First-principles data

Calculations on the Cu-La-Pd compound CuLaPd [P6̄2m, #189] with DFT (r2SCAN) yield a V/N of 21 Å³/atom.
Calculations on Br₂Cl₂CrK₂ [I4/mmm, #139] with PET-OMat-S (machine-learned potential) yield a V/N of 30 Å³/atom.
With DFT (PBEsol), we obtain for Co₆PtGe₄ (cobalt platinum germanide) [P3m1, #156] a V/N of 13 Å³/atom.
With DFT (PBEsol), we obtain for AuRhS₂ (gold rhodium sulfide) [P6₃/mmc, #194] a frequency of the lowest Γ-point optical mode (negative values denote imaginary frequencies) of 32.11 cm^-1.
Calculations on SnY4S7 [P-3m1] (at 1.5 GPa) with B3PW91 yield a calculated lowest direct bandgap of 2.508 eV.
With rev-vdW-DF2, we obtain for TaCoS₂ (tantalum cobalt sulfide) [P2₁/c, #14] (P = 6 GPa) a unit-cell parameter a of 6.771 Å, a lattice constant b of 5.818 Å, a c lattice constant of 7.458 Å, a mass per unit volume of 8.059 g/cm3, an average nearest-neighbor distance ⟨d_NN⟩ of 2.292 Å and a d_avg (S site to first-shell neighbours) of 2.400 Å.
Calculations on AsCdI [P2₁/m, #11] ((001) plane strained biaxially by -1.5%) with r²SCAN+D3(BJ) yield a V/N of 33 Å³/atom.
With hybrid DFT (HSE06), we obtain for CuNbO₃ (copper niobium oxide) [P2₁/c, #14] (under biaxial strain of +2% in the (001) plane, other dimensions fixed) a calculated band gap of 2.0 eV. When unstrained CuNbO3 (C2/m) is measured, the band gap is 2.0 eV (approximate value).